Simulation summary

compound, space group, case, lab value, functional, remark, result
Sn2SeS3, P-3m1, -, -, PET-OMat-S+D3(BJ) (machine-learned potential), -, V/N 23.6 Å³/atom
(1 1 0) rock salt indium monoselenide surface, -, 10.5 Å thick, -, WC, -, N(E) within ~0.2 eV of E_F 0.407 states/eV per atom
(0 1 0) CdHg2Zn2Te5 surface, "Cm, #8", 8.8 Å thick, -, PBE, -, ionisation energy 4.97 eV
Pb3SeTe2, I4/mmm, -, -, AM05, doubtful: it includes the strain energy of another functional's geometry, E_f -0.45 eV/atom
Pt2Ni, P-3m1, "(0001) surface, 6.5 Å film", -, LDA, doubtful: it includes the strain energy of another functional's geometry, surface energy γ 1.61 J m-2
platinum digermanide, "Pnnm, #58", -, -, r²SCAN, -, N(E) within ~0.2 eV of E_F 0.353 states/eV per atom
Ru2NiCu, "R-3m, #166", -, -, PET-OMat-S (machine-learned potential), -, E_f 0.23 eV/atom
chalcopyrite silver aluminium sulfide, "I-42d, #122", "cobalt substituting for silver, 1 in every 8 substituted", -, PBE, -, net spin magnetization integrated over the cell 2 μ_B; largest atomic spin magnetic moment 1.829 μ_B
HfZrBr4Cl4, "P2, #3", -, -, PET-MAD-S 1.6+D3(BJ) (machine-learned potential), -, bulk modulus B 12 GPa
LaRu2Cd2B, "P4/mmm, #123", "silver substituting for ruthenium, 1 in every 8 substituted", -, r²SCAN, -, energy of substitution 0.38 eV
ZrPtSe4, P2/m, "sheet, 4 layers", -, r²SCAN, "doubtful: the cells may differ in a second way, such as a distortion that only some of them made, so their differences needn't come from the stated change", electron affinity (EA) 4.95 eV
(11-20) CSi3 surface, "R3m, #160", 8.3 Å thick, -, PBEsol, -, surface energy γ 1.04 J m-2
α-NaH2N, "Fddd, #70", -, formation enthalpy -28.4 kcal/mol (298 K), PBEsol, -, E_f -0.40 eV/atom
Ta5NbN6, "Cm, #8", -, -, PBE, doubtful, N(E) within ~0.4 eV of E_F 0.113 states/eV per atom
PdAuSn8, "C222, #21", -, -, LDA, doubtful: it includes the strain energy of another functional's geometry, E_f -0.19 eV/atom
BiSbSTe2, "Cm, #8", -, -, PBEsol, -, minimum atomic pair distance r_min 2.694 Å